Calculated properties

r2SCAN meta-GGA gives a Ga atom (neighbours O at 1.84, 1.85, 1.85 and 1.86 Å; nearest metal Zn at 3.11 Å; 4.58 Å from the defect) at an O vacancy (charge +1; the missing O was bonded to 2 In, 1 Ga and 1 Zn; nearest metals Ga at 1.7 Å, Zn at 2.0 Å, In at 2.5 Å, In at 2.9 Å and Ga at 3.2 Å) in amorphous InGaZnO4 of low density (5.53 g/cm³) (remark: not checked against measurements; a learned potential made the glass; this method's Ga and In couplings were 30 to 70% too small in two measured radicals; the isotropic part lacks core polarization; this form is never the stable one in HSE06) an isotropic hyperfine coupling a_iso of gallium-69 of 109 MHz, a ⁶⁹Ga principal HFCC (smallest in magnitude) of 103 MHz, an intermediate-magnitude principal component of the gallium-69 hyperfine interaction of 104 MHz and a ⁶⁹Ga hyperfine tensor eigenvalue of greatest magnitude of 118 MHz. transition-state theory on optB88-vdW//r²SCAN+rVV10 gives the reaction O-H* + WF6 → O-WF5* + HF at a full inhibitor layer of acetic acid (bound by AcOH + OH* → C2H3O2* + H2O; 3.4 per nm²), less one molecule per cell, on amorphous SiO2 with 4.1 OH/nm² (1.45 nm² cell, gas at 10 Pa) (remark: not checked against measurements; one patch of a glass that a learned potential made; the slab has a lower form; with estimated vibrations) a lg(r_net / s⁻¹) per site, competing pathways excluded, T = 250 °C of -4.1, a lg(r_net / s⁻¹) per site, competing pathways excluded, T = 400 °C of -3.2 and a lg(r_net / s⁻¹) per site, competing pathways excluded, T = 550 °C of -2.5. r2SCAN meta-GGA gives hydrogen at an interstitial site paired with substitutional magnesium on the hafnium site in monoclinic hafnium(IV) oxide (charge -1, C1 symmetry, local vibrational mode: the 3rd highest of 3, a bend or wag of H across its bond to O) (remark: may lie within the host's longitudinal optical band) a fraction of the mode's kinetic energy localized on the defect's H atom of 0.48, a modal KE fraction (nearby O, higher value of 2) of 0.21, a fractional contribution of a nearby oxygen atom to the kinetic energy of the mode (lesser of 2 such contributions) of 0.10 and a fractional contribution to the kinetic energy of the mode from one oxygen atom located 0.99 Å from the defect hydrogen of 0.06.